Simulation summary

GaVO4 (gallium vanadate) [Cmcm], (110) face, 4.6 Å film by DFT-PBEsol => ionization potential 8.35 eV
Hg2Zn3Te5 [I-4m2], (100) surface, 8.8 Å film by DFT-PBEsol => ionization potential 4.94 eV
GaInTe2, Pb-on-In substitution (Pb_In) in a sheet, 1 in 9 by hybrid DFT (HSE06) (remark: doubtful) => ionization potential 4.68 eV
Pb5S2SeTe2 [C2/m], (010) surface, 8.7 Å film by GAM => ionization potential 4.54 eV
YBr3 (yttrium bromide), neutral Br-on-Y antisite defect (Br_Y) in a sheet, 32-atom cell by DFT (LDA) => ionization potential 6.61 eV
AlCaAsO [P63mc], (11-20) face, 5.8 Å film by DFT (LDA) => ionization potential 4.69 eV
Bi2Rb3Cs3 [P3m1], (11-20) face, 16.1 Å film by DFT (r2SCAN) => ionization potential 2.20 eV
CoNbGe [F-43m], (110) face, 14.0 Å film by DFT-PBEsol => ionization potential 4.31 eV
AsSe2 [C2], two-dimensional structure, 1 layer by HSE06+D3 => ionization potential 5.82 eV
IrCuK2H6 [P-3m1], (11-20) face, 11.3 Å film by vdW-DF3-opt1 => ionization potential 3.60 eV
HfW2O8 (hafnium tungstate) [P-3m1], two-dimensional structure, 3 layers by TASK => ionization potential 9.58 eV
CrRbI3 [C2/m], (100) face, 20.4 Å film by HSE12 => ionization potential 5.48 eV
Bi2O2BrI, neutral Bi-on-I antisite defect (Bi_I) in a sheet, 24-atom cell by r2SCAN+D4 (remark: doubtful) => ionization potential 5.67 eV
Zn5Se2Te3 [Imm2], (100) face, 4.2 Å film by DFT-PBEsol => ionization potential 5.54 eV
CdSn5O6 [Pm], sheet, 1 layer by PBEsol+D3(BJ) (remark: doubtful) => ionization potential 4.68 eV
InAgSTe [Cc], (010) face, 4.3 Å film by hybrid DFT (HSE06) => ionization potential 6.21 eV
SnGe [Pmma], (001) face, 12.3 Å film, hydrogen-capped by DFT (r2SCAN) => ionization potential 4.69 eV
BaSiSe3 [C2/m], (001) face, 21.3 Å film by hybrid DFT (HSE06) => ionization potential 5.50 eV
MgCa4Te5 [R-3m], (11-20) face, 6.6 Å film by hybrid DFT (HSE06) => ionization potential 4.44 eV
MgLiKO2 [C2/m], (110) face, 9.5 Å film by DFT (LDA) => ionization potential 3.92 eV
BaHfSe3 [Cmcm], (010) surface, 10.7 Å film by DFT-PBEsol => ionization potential 4.55 eV
Fr2NaAlCl6 [Fm-3m], (110) surface, 7.3 Å film by DFT-PBEsol => ionization potential 6.53 eV
In2ScYN4 [P4mm], (110) face, 7.0 Å film by DFT (LDA) => ionization potential 4.25 eV
CuScOS [R-3m], (11-20) face, 3.6 Å film by hybrid DFT (HSE06) => ionization potential 5.62 eV